compound & symmetry & functional & C44 [GPa] & C55 [GPa] & C66 [GPa] \\
\hline
C11H10Cl2N4OZn & Fdd2, orthorhombic & r²SCAN+rVV10 and r²SCAN & 6.9 & 4.4 & 4.4 \\
Cu2SiSe3 & Cmc21, orthorhombic & r2SCAN & 24.6 & 27.3 & 30.5 \\